Calculated properties

self-diffusion along the Σ9 (114)[11̄0] symmetric tilt GB in fcc Cu | RPBE (remark: the same calculation in r2SCAN missed its lab check) | Evf of Cu 0.75 eV | self-interstitial formation energy in Cu 1.53 eV